Computed values

transition-state theory on rev-vdW-DF2//r2SCAN+rVV10 predicts that the reaction O-H* + Ga2Cl6 → O-Ga2Cl5* + HCl (first ligand exchange) on hydroxyl-covered α-Al₂O₃(0001) surface bearing 15.3 bridging OH groups nm⁻² (1.37 nm² simulation cell) (remark: r2SCAN+rVV10 missed its lab check on barriers; a barrierless path may exist; a higher saddle may lie on the way; the products lie above the transition state) has a log₁₀ of the first-order rate constant for reaction from the adsorbed state, in s⁻¹, at 100 °C of 0.1, a log₁₀ of the first-order rate constant for reaction from the adsorbed state, in s⁻¹, at 200 °C of 2.9, a log₁₀ of the first-order rate constant for reaction from the adsorbed state, in s⁻¹, at 300 °C of 4.7 and a log₁₀ of the first-order rate constant for reaction from the adsorbed state, in s⁻¹, at 400 °C of 6.0. transition-state theory on rev-vdW-DF2//r2SCAN+rVV10 gives the reaction O-H* + O-TaCl4* → (O)2TaCl3* + HCl (later ligand exchange; following O-H* + TaCl5 → O-TaCl4* + HCl; the grafted Ta is bonded to one O of the surface; one surface proton has also moved) on amorphous Ta₂O₅ with 4.7×10¹⁴ OH/cm² (1.27 nm² simulation cell) (remark: r2SCAN+rVV10 missed its lab check on barriers; may be largely strain; one patch of a glass that a learned potential made) a log10 of the rate constant in s⁻¹ at 100 °C of 5.1, a log10 of the rate constant in s⁻¹ at 200 °C of 6.6, a log10 of the rate constant in s⁻¹ at 300 °C of 7.6 and a log10 of the rate constant in s⁻¹ at 400 °C of 8.3. transition-state theory on r2SCAN+rVV10 predicts that the etch step (*N)SiF3 + HF(g) + NH3(g) → *NH + NH3(g) + SiF4(g) (HF breaking the last Si-N back bond, with NH3 as the proton's relay; once the site has reacted with 2 HF) on OH/NH-terminated β-Si₃N₄(0001) (6.0 OH/nm², 6.0 NH/nm²) (lateral cell size: 1.50 nm²) (remark: this method missed its lab check on barriers; a higher saddle may lie on the way; a proton is already shared or passed in the adsorbed state; the adsorbed state has already changed a bond; the surface is metastable, as it has a lower form) has a base-10 logarithm of the first-order rate constant in s⁻¹ for reaction of the adsorbed reactant at 25 °C of -7.4 and a base-10 logarithm of the first-order rate constant in s⁻¹ for reaction of the adsorbed reactant at 250 °C of 1.2. transition-state theory on r2SCAN+rVV10 predicts that the reaction AsH3(g) → AsH2* + H* (dissociative adsorption; AsH2 goes to the Si atom and H to the Ge atom) at the two atoms of one dimer (bare Si and bare Ge) on Si₀.₅Ge₀.₅ (001) 2x1, clean, fully strained to Si, in-plane strain −2.0% (2.36 nm² simulation cell) (remark: this method missed its lab check on barriers; one random arrangement of the alloy) has a log₁₀ of the first-order rate constant for reaction from the adsorbed state, in s⁻¹, at 800 °C of 9.6 and a log₁₀ of the first-order rate constant for reaction from the adsorbed state, in s⁻¹, at 1000 °C of 10.0.